First-principles data

formula	system	method	remark	core-level C 1s binding-energy shift (relative to C bonded to 2 H, N and C in gaseous SiH2(NEt2)2, after adding the adsorbate-free surface's work function) [eV]
Ru(0001), with a quarter layer of O in hcp hollows (2×2)	C atom (in C8H20N2Si; bonded to 2 H, N and C; C-N 1.50 Å, C-C 1.52 Å; one of 2 alike) of reacted SiH2(NEt2)2 (split into C8H20N2Si (on O and Ru) and 2 × H (on Ru)), coverage 0.57 per nm²	RPBE ΔSCF on r2SCAN+rVV10 geometries	not checked against measurements; other products may be lower	-0.65